Q: What does BEEF-vdW give for MgNi3PdAg4 (Imm2)?
A: The V/N is 15.6 Å3/atom.

Task: estimate the DFT-PBEsol result for Y2SnN (P63/mmc).
Answer: V/N 20.2 Å3/atom